With r²SCAN, we obtain for B4C in Cm a mean net atomic charge of B from Bader analysis of 0.61 e and a mean net atomic charge of C from Bader analysis of -2.46 e.